{"formula": "O vacancy near the interface of Al2O3/SiO2 on Si(001)", "case": "1.4 Å into the amorphous SiO2 from interface 4, the lower (001) face of Si against SiO2, at a site bonded to 2 Si", "xc": "HSE06 hybrid DFT", "remark": "one site in one model; a metastable level; includes a wider rearrangement of the stack; this method missed its lab check; includes rebonding", "ε_vert(+2→+1) − E_V(Si) [eV]": 0.72, "E_rel (q: +2 → +1, after the vertical transition) [eV]": 0.48, "mass-weighted distortion ΔQ (+2/+1) [amu^½ Å]": 22.0}
{"formula": "Hf on Si's site near the interface of HfO2 on Si(001)", "case": "0.4 Å into the amorphous HfO2 from interface 2, the lower (001) face of Si against HfO2, at a site bonded to 2 O + 2 Si", "xc": "HSE06 hybrid DFT", "remark": "one site in one model; includes a wider rearrangement of the stack; this method missed its lab check; includes rebonding", "ε_vert(0→+1) − E_V(Si) [eV]": 0.08, "E_rel (q: 0 → +1, after the vertical transition) [eV]": 0.32, "mass-weighted distortion ΔQ (+1/0) [amu^½ Å]": 5.3}